Simulation summary

Calculations on amorphous ZnO–Ga2O3–HfO2 (69.4 mol% ZnO, 17.6 mol% Ga2O3, 12.9 mol% HfO2) with r2SCAN+rVV10 (remark: a learned potential made the glass) yield a density of 6.095 g/cm³, a Young's modulus of 106 GPa, a mean coordination of the cations of 4.52, a mean bond length of 1.975 Å and a formation energy of -2.02 eV/atom.

With r2SCAN with HSE06's shift, we obtain for amorphous H27N42Si31 (ρ = 2.203 g/cm³) (remark: a learned potential made the glass; this method failed a lab check: refractive index) a refractive index at 633 nm of 1.881.

Calculations on amorphous Ni64Si36 with r2SCAN (remark: a learned potential made the glass) yield a density of 7.154 g/cm³, a mean coordination of 11.8, a mean bond length of 2.481 Å and a formation energy of -0.417 eV/atom.

With r2SCAN+rVV10, we obtain for amorphous Al0.54Hf0.46O1.03N0.46 (remark: a learned potential made the glass) a density of 6.672 g/cm³, a Young's modulus of 163 GPa, a mean coordination of the cations of 5.06, a mean bond length of 1.987 Å and a formation energy of -2.80 eV/atom.

Calculations on amorphous Zr0.64Y0.2Hf0.16O1.2N0.47 with r2SCAN with HSE06's shift (remark: a learned potential made the glass) yield a calculated Tauc gap of 3.48 eV and a refractive index at 633 nm of 2.355.

Calculations on amorphous SnO2-ZnO-In2O3 (37.6 mol% ZnO and 7.5 mol% In2O3, balance SnO2) with r2SCAN with HSE06's shift (remark: a learned potential made the glass) yield a refractive index at 633 nm of 2.087.

With r2SCAN, we obtain for amorphous Hf0.92Y0.08O1.79N0.11 (remark: a learned potential made the glass) a static dielectric constant of 20.3.

Calculations on amorphous Hf58La25Al17 oxide with r2SCAN with HSE06's shift (remark: a learned potential made the glass) yield a calculated Tauc gap of 5.59 eV and a refractive index at 633 nm of 2.000.